Simulation summary

At the HSE06 level, the La_{Hf}–Ta_{Hf} complex in orthorhombic hafnium dioxide (HfO₂) in Pca2₁ (charge -3, spin 1/2, about C1 symmetry, nucleus: Hf with 7 O at 2.05 to 2.20 Å, 3.44 Å from the atom with the most spin) (remark: hardly checked against measurements for such a metal; the electron may be partly the host's own; the isotropic part lacks core polarization) shows an isotropic hyperfine coupling constant of ¹⁷⁷Hf of 30.6 MHz and a ¹⁷⁷Hf anisotropic hyperfine parameter b (A∥ = a + 2b) of -0.66 MHz.